Computed values

At the rev-vdW-DF2 level, surface-bound Mo(NH3)(PF3)4 on (001)-oriented, Mo/N-terminated beta-phase Mo2N (remark: some starts fell apart, so it may be short-lived) shows a shortest bond from adsorbate Mo to surface Mo of 3.23 Å, a shortest bond from adsorbate F to surface Mo of 2.25 Å, a longest Mo-P bond length within the adsorbate of 2.32 Å, a longest F-P bond length within the adsorbate of 1.72 Å and a Mo-N bond length within the adsorbate of 2.34 Å.